1. porous organosilicate glass (SiCOH) with a CH3:Si ratio of 2:3 (Si27C18O45H54 model), reaction Si-CH3 + H2O → Si-OH + CH4 of one molecule with one Si-CH3 bond, at a typical Si–C linkage of 1.84 Å, target Si bonded to 3 O and 1 C, leaving C to 3 H and 1 Si, with Si–C–X angles of 111°, 111° and 112°: transition-state theory on r²SCAN+rVV10 (remark: not checked against measurements; the glass is a bond-switching model; may be several orders of magnitude too high; no tunnelling or back reaction) log₁₀ of the elementary-step rate constant in s⁻¹ once the molecule has reached the bond, at 25 °C -21.1, log₁₀ of the pseudo-first-order rate constant per bond in s⁻¹, in equilibrium with gas at 1 bar and 25 °C -25.4
2. F in-diffusion at Si-terminated Mo3Si(110), 1.5 F nm⁻², initial state: lowest-energy site ≤ 2.15 Å deep, final state: lowest-energy site 2.15–4.3 Å deep: rev-vdW-DF2 + harmonic transition-state theory (remark: not checked against measurements) decimal logarithm of the rate constant k in reciprocal seconds at 200 °C 6.8, decimal logarithm of the rate constant k in reciprocal seconds at 300 °C 7.8, decimal logarithm of the rate constant k in reciprocal seconds at 400 °C 8.5
3. gas-phase reaction AlH2(Me-amd) → AlH(CH3NC(CH2)NCH3) + H2, Me-amd: N,N'-dimethylacetamidinate: transition-state theory on PBE0-D3(BJ) with Lindemann falloff (remark: the same calculation in ωB97M-V missed its lab check on main-group rates) log10 of the rate constant in s⁻¹ at 300 °C in 100 Pa of N2 -7.1
4. inward hopping of N at the Mo (110) facet, weakest-bound of 6 N adatoms per supercell (10.7 atoms/nm²), from its preferred subsurface site in the top 2.15 Å to its preferred site 2.15 to 4.3 Å below the surface, others still adsorbed: BEEF-vdW + harmonic transition-state theory on rescaled rev-vdW-DF2 geometries and vibrations (remark: not checked against measurements) decimal logarithm of the rate constant k in reciprocal seconds at 200 °C -5.5, decimal logarithm of the rate constant k in reciprocal seconds at 300 °C -2.3, decimal logarithm of the rate constant k in reciprocal seconds at 400 °C 0.0
5. gas-phase reaction Mo((CH3)3CN)2(N(CH3)2)2 → Mo((CH3)3CN)2(CH3NCH2) + HN(CH3)2: transition-state theory on ωB97M(2)//PBE0-D3(BJ) with Lindemann falloff (remark: the same calculation in ωB97M-V missed its lab check on main-group rates; the saddle lies below the separated products) log10 of the rate constant in s⁻¹ at 300 °C in 100 Pa of N2 -3.0
6. hydrogen diffusion from below toward the Ru(0001) surface, without tunnelling corrections, from the most favourable site 2.15–4.3 Å deep to the most favourable one in the first 2.15 Å below the surface, 1.7 H atoms/nm²: r²SCAN+rVV10 + harmonic transition-state theory on rescaled rev-vdW-DF2 geometries and vibrations decimal logarithm of the rate constant k in reciprocal seconds at 200 °C 5.0, decimal logarithm of the rate constant k in reciprocal seconds at 300 °C 6.4, decimal logarithm of the rate constant k in reciprocal seconds at 400 °C 7.4
7. indiffusion of atomic carbon at the cobalt/silicon-terminated CoSi2(110) surface, 1.2 C nm⁻², initial state: lowest-energy site ≤ 2.15 Å deep, final state: lowest-energy site 2.15–4.3 Å deep: BEEF-vdW + harmonic transition-state theory on rescaled rev-vdW-DF2 geometries and vibrations (remark: not checked against measurements; a lower route may have been missed) decimal logarithm of the rate constant k in reciprocal seconds at 200 °C -1.8, decimal logarithm of the rate constant k in reciprocal seconds at 300 °C 0.8, decimal logarithm of the rate constant k in reciprocal seconds at 400 °C 2.6
8. gas-phase reaction Rh(MeCp)(chd) → Rh(cyclo[CH2CHCHCHCHCH]) + cyclo[C(CH3)CHCH2CHCH], chd: 1,3-cyclohexadiene: transition-state theory on ωB97M(2)//PBE0-D3(BJ) with Lindemann falloff (remark: the same calculation in ωB97M-V missed its lab check on main-group rates; the saddle lies below the separated products; a ground state's spin is unsure) log10 of the rate constant in s⁻¹ at 300 °C in 100 Pa of N2 -15.7
9. non-crystalline SiCN hydrogenated to 39 at.% H (cell formula Si36N22C28H54), reaction Si-N + H2O → Si-OH + H-N of one molecule with one Si-N bond, for cleavage of one typical 1.72 Å bond between the attacked Si center with 3 N and 1 C ligands and a leaving N shared by 1 H and 2 Si at 118 and 128 degrees to that bond: transition-state theory on r²SCAN+rVV10 (remark: not checked against measurements; the glass is a bond-switching model; other bonds change too; may be several orders of magnitude too high; rough, as the saddle's unstable mode wasn't resolved; leaves out any barrier to the bond's final parting; no tunnelling or back reaction) log₁₀ of the elementary-step rate constant in s⁻¹ once the molecule has reached the bond, at 25 °C -22.3, log₁₀ of the pseudo-first-order rate constant per bond in s⁻¹, in equilibrium with gas at 1 bar and 25 °C -24.8
10. gas-phase reaction Ir(EtCp)(cod) → IrH(cod) + cyclo[C(CHCH3)CHCHCHCH], cod: 1,5-cyclooctadiene: transition-state theory on ωB97M(2)//PBE0-D3(BJ) with Lindemann falloff (remark: the same calculation in ωB97M-V missed its lab check on main-group rates; the saddle lies below the separated products) log10 of the rate constant in s⁻¹ at 300 °C in 100 Pa of N2 -16.5
11. gas-phase reaction Hf(N(CH3)2)3Cp → HfH(N(CH3)2)2Cp + CH3NCH2: transition-state theory on r²SCAN-D4//PBE0-D3(BJ) with Lindemann falloff (remark: the same calculation in ωB97M-V missed its lab check on main-group rates) log10 of the rate constant in s⁻¹ at 300 °C in 100 Pa of N2 -5.2
12. gas-phase reaction AlH2(hfac) → Al(hfac) + H2, hfac: hexafluoroacetylacetonate: transition-state theory on ωB97M(2)//ωB97M-V with Lindemann falloff (remark: the same calculation in ωB97M-V missed its lab check on main-group rates; the program warned about an electronic state) log10 of the rate constant in s⁻¹ at 300 °C in 100 Pa of N2 -17.0